potassium sulfide K₂S₃ [Cmc2₁], p-type conduction
functional: r2SCAN + SOC
Seebeck coefficient at 300 K (doping 1e+18 per cm³): 695 μV/K
Seebeck coefficient at 300 K (doping 1e+19 per cm³): 496 μV/K
Seebeck coefficient at 300 K (doping 1e+20 per cm³): 299 μV/K
Seebeck coefficient at 300 K (doping 1e+21 per cm³): 110 μV/K

Ge2TeSe [R3m], electrons
functional: r2SCAN + SOC
remark: The undoped crystal's own electrons and holes change the coefficient by 10 μV/K or more up to 10¹⁸ per cm³ at 300 K, up to 10¹⁹ at 600 K and up to 10²⁰ at 900 K, and the second set's often at heavier doping and lower temperature too. Those values hang on the gap, and on giving electrons and holes the same relaxation time. r2SCAN usually makes a gap too narrow. HSE06 gives these bands a gap of 0.30 eV
Seebeck coefficient at 300 K (doping 1e+18 per cm³): -254 μV/K
Seebeck coefficient at 300 K (doping 1e+19 per cm³): -271 μV/K
Seebeck coefficient at 300 K (doping 1e+20 per cm³): -112 μV/K
Seebeck coefficient at 300 K (doping 1e+21 per cm³): -31 μV/K